Simulation summary

According to LDA on r2SCAN+rVV10 geometries, a free-standing (110) film of 6 cation layers cut from tetragonal (P42/nmc) HfO2 (indexed on a 3.6 × 3.6 × 5.2 Å cell, bare, held to its symmetry) (remark: not checked against measurements) has a ΔE_bulk of the parent phase relative to the m-phase (P21/c) of 114.6 meV per cation. According to one-shot HSE06 on r2SCAN+rVV10 orbitals and geometries, a t-ZrO2 (001) slab in vacuum (P42/nmc, 6 cation layers) (hkl for a 3.6 × 3.6 × 5.2 Å cell, surface substitution of 1 × (2 N for 3 O) per 26 Å² cell per side) (remark: not checked against measurements) has a ΔE_bulk of the parent phase relative to the m-phase (P21/c) of 96.6 meV per cation. At the r2SCAN on r2SCAN+rVV10 geometries level, a polar o-phase (Pca21) Hf0.5Zr0.5O2 (001) film with 6 layers of metal ions and vacuum on both sides (polar axis c, Hf and Zr in alternate planes, with 1 × (O²⁻ added on the positive face and O²⁻ taken off on the negative face) per 26 Å² cell, faces named by its polarization as cut) (remark: not checked against measurements) shows a ΔE_bulk of the parent phase relative to the m-phase (P21/c) of 55.3 meV per cation.